First-principles data

r²SCAN+rVV10 run on tetragonal P42/nmc HfO2, clamped to the polar phase's (001) plane at +1% biaxial strain, in its own lowest orientation finished: effective CN of Hf = 6.2, mean bond length at Hf sites = 2.130 Å, effective CN of O = 3.1, mean bond length at O sites = 2.130 Å